DFT results

When MgHg<sub>2</sub>S<sub>3</sub> in P3m1 is calculated with r²SCAN, the hole eff. mass (directional harmonic avg.) is 0.232 mₑ.